[PBE0-D3(BJ) on r2SCAN+rVV10 geometries] amorphous SiOCN (hydrogen content 11 at.%, cell composition Si40O40N18C10H14), reaction Si-O + CH3OH → Si-OCH3 + H-O of one molecule with one Si-O bond, lowest found in a search over such bonds (remark: barely checked against measurements; the glass is a bond-switching model; probably about 0.2 eV too low, to judge by coupled cluster on molecules): TS energy (relative to the isolated molecule and bare glass) = 0.14 eV
[rev-vdW-DF2 on r2SCAN+rVV10 geometries] amorphous Si-O-C network in which 9% of the atoms are C and none are H (model stoichiometry Si42C10O64), reaction Si-O + CH3OH → Si-OCH3 + H-O of one molecule with one Si-O bond, at one 1.66 Å bond picked as typical, with the attacked Si bonded to 3 O and 1 C, and the leaving O to 2 Si at an angle of 129° to the bond (remark: barely checked against measurements; the glass is a bond-switching model; probably about 0.2 eV too low, to judge by coupled cluster on molecules): TS energy (relative to the isolated molecule and bare glass) = 1.71 eV, ETS − E(lowest state of the molecule beside the bond) = 2.30 eV
[HSE06-D3(BJ)//r2SCAN+rVV10 with a CCSD(T) cluster correction] low-cristobalite SiO2(101) carrying 4.9 single silanol (≡Si–OH) sites per nm², etch step (*NH)SiF2(CH3) + HF(g) + NH3(g) → *NH2 + NH3(g) + SiF3(CH3)(g) (HF breaking the last Si-N back bond, with NH3 as the proton's relay), 1.63 nm² cell (remark: r2SCAN+rVV10 missed its lab check on barriers; a lower path may exist): ETS (relative to separated reactants) = -0.92 eV, activation barrier in the backward direction from an intermediate = 0.28 eV
[r2SCAN+rVV10] GeSe2 in non-crystalline form, reaction Ge-Se + HCl → Ge-Cl + H-Se of one molecule with one Ge-Se bond, at one 2.44 Å bond picked for a low transition state, with the attacked Ge bonded to 2 Se, and the leaving Se to 2 Ge at an angle of 94° to the bond (remark: barely checked against measurements; a learned potential made the glass; probably about 0.2 eV too low, to judge by coupled cluster on molecules; the attacked bond doesn't fully break): TS energy (relative to the isolated molecule and bare glass) = 0.36 eV, ETS − E(lowest state of the molecule beside the bond) = 0.51 eV
[PBE0-D3(BJ) on r2SCAN+rVV10 geometries] Al3O3N in non-crystalline form, reaction Al-O + HBr → Al-Br + H-O of one molecule with one Al-O bond, at one 1.84 Å bond picked as typical, with the attacked Al bonded to 4 O and 1 N, and the leaving O to 3 Al at angles of 95° and 122° to the bond (remark: barely checked against measurements; a learned potential made the glass; other bonds change too; probably about 0.2 eV too low, to judge by coupled cluster on molecules; the search is unsure in glasses with a metal; the attacked bond doesn't fully break): TS energy (relative to the isolated molecule and bare glass) = 4.01 eV, ETS − E(lowest state of the molecule beside the bond) = 0.47 eV
[rev-vdW-DF2 on r2SCAN+rVV10 geometries] organosilicate glass (SiCOH) with one methyl group to three Si (modelled as Si30C10O55H30), reaction Si-CH3 + HBr → Si-Br + CH4 of one molecule with one Si-CH3 bond, at one 1.84 Å bond picked for a low product, with the attacked Si bonded to 3 O and 1 C, and the leaving C to 3 H and 1 Si at angles of 111°, 111° and 111° to the bond (remark: barely checked against measurements; the glass is a bond-switching model; probably about 0.2 eV too low, to judge by coupled cluster on molecules): TS energy (relative to the isolated molecule and bare glass) = 1.64 eV, ETS − E(lowest state of the molecule beside the bond) = 2.12 eV
[r2SCAN on r2SCAN+rVV10 geometries] GeSe in non-crystalline form, reaction Ge-Se + H2O → Ge-OH + H-Se of one molecule with one Ge-Se bond, mean over 2 typical bonds (remark: barely checked against measurements; a learned potential made the glass; probably about 0.2 eV too low, to judge by coupled cluster on molecules; many such bonds gave no path): TS energy (relative to the isolated molecule and bare glass) = 1.70 eV
[rev-vdW-DF2 on r2SCAN+rVV10 geometries] TiSi2O6 in non-crystalline form, reaction Si-O + NH3 → Si-NH2 + H-O of one molecule with one Si-O bond, at one 1.61 Å bond picked as typical, with the attacked Si bonded to 4 O, and the leaving O to 2 Si at an angle of 134° to the bond (remark: barely checked against measurements; a learned potential made the glass; other bonds change too; probably about 0.2 eV too low, to judge by coupled cluster on molecules; the search is unsure in glasses with a metal; the attacked bond doesn't fully break; counted from a lower form of the glass): TS energy (relative to the isolated molecule and bare glass) = 1.77 eV
[r2SCAN on r2SCAN+rVV10 geometries] LaAlO3 in non-crystalline form, reaction Al-O + H2O → Al-OH + H-O of one molecule with one Al-O bond, lowest found in a search over such bonds (remark: barely checked against measurements; a learned potential made the glass; probably about 0.2 eV too low, to judge by coupled cluster on molecules; the search is unsure in glasses with a metal; the molecule may have easier ways to react; the attacked bond doesn't fully break; the energy may include a settling of the glass): TS energy (relative to the isolated molecule and bare glass) = -0.11 eV
[PBE0-D3(BJ) on r2SCAN+rVV10 geometries] amorphous SiBCN (hydrogen content 8 at.%, cell composition Si28B24N54C8H10), reaction B-C + HBr → B-Br + H-C of one molecule with one B-C bond, at one 1.61 Å bond picked for a low transition state and for a low product, with the attacked B bonded to 2 N and 1 C, and the leaving C to 4 B at angles of 109°, 111° and 118° to the bond (remark: barely checked against measurements; the glass is a bond-switching model; this glass's gap and easiest reactions may be those of defects; probably about 0.2 eV too low, to judge by coupled cluster on molecules): TS energy (relative to the isolated molecule and bare glass) = 1.26 eV, ETS − E(lowest state of the molecule beside the bond) = 2.03 eV
[r2SCAN+rVV10] ZnSnO3 in non-crystalline form, reaction Sn-O + H2O → Sn-OH + H-O of one molecule with one Sn-O bond, at one 2.15 Å bond picked for a low transition state, with the attacked Sn bonded to 6 O, and the leaving O to 2 Sn and 1 Zn at angles of 102° and 103° to the bond (remark: barely checked against measurements; a learned potential made the glass; other bonds change too; probably about 0.2 eV too low, to judge by coupled cluster on molecules; the search is unsure in glasses with a metal; the attacked bond doesn't fully break): TS energy (relative to the isolated molecule and bare glass) = 0.23 eV, ETS − E(lowest state of the molecule beside the bond) = 0.76 eV
[PBE0-D3(BJ) on r2SCAN+rVV10 geometries] GeS2 in non-crystalline form, reaction Ge-S + HBr → Ge-Br + H-S of one molecule with one Ge-S bond, at one 2.27 Å bond picked as typical, with the attacked Ge bonded to 4 S, and the leaving S to 2 Ge at an angle of 82° to the bond (remark: barely checked against measurements; a learned potential made the glass; probably about 0.2 eV too low, to judge by coupled cluster on molecules): TS energy (relative to the isolated molecule and bare glass) = 0.75 eV, ETS − E(lowest state of the molecule beside the bond) = 1.17 eV
[PBE0-D3(BJ) on r2SCAN+rVV10 geometries] TiO2 in non-crystalline form, reaction Ti-O + H2S → Ti-SH + H-O of one molecule with one Ti-O bond, at one 2.08 Å bond picked for a low transition state and for a low product, with the attacked Ti bonded to 5 O, and the leaving O to 2 Ti at an angle of 143° to the bond (remark: barely checked against measurements; a learned potential made the glass; other bonds change too; probably about 0.2 eV too low, to judge by coupled cluster on molecules; the search is unsure in glasses with a metal; the attacked bond doesn't fully break; includes a lasting rearrangement of the glass): TS energy (relative to the isolated molecule and bare glass) = 0.61 eV
[rev-vdW-DF2 on r2SCAN+rVV10 geometries] porous low-k organosilicate glass (SiCOH) with two methyl groups per three Si atoms (simulated as Si27C18O45H54), reaction Si-O + CH3OH → Si-OCH3 + H-O of one molecule with one Si-O bond, lowest found in a search over such bonds (remark: barely checked against measurements; the glass is a bond-switching model; probably about 0.2 eV too low, to judge by coupled cluster on molecules): TS energy (relative to the isolated molecule and bare glass) = 0.69 eV
[PBE0-D3(BJ) on r2SCAN+rVV10 geometries] glassy SiO_x at x = 1.75 (Si40O70 structural model), reaction Si-Si + NH3 → Si-NH2 + H-Si of one molecule with one Si-Si bond, mean over 3 typical bonds (remark: barely checked against measurements; the glass is a bond-switching model; probably about 0.2 eV too low, to judge by coupled cluster on molecules; many such bonds gave no path; at some sites the search may have missed a lower form): TS energy (relative to the isolated molecule and bare glass) = 2.96 eV
[PBE0-D3(BJ) on r2SCAN+rVV10 geometries] a-SiC:H with 42 at.% H (modeled as Si40C44H60), reaction Si-C + HBr → Si-Br + H-C of one molecule with one Si-C bond, lowest found in a search over such bonds (remark: barely checked against measurements; the glass is a bond-switching model; probably about 0.2 eV too low, to judge by coupled cluster on molecules): TS energy (relative to the isolated molecule and bare glass) = 0.37 eV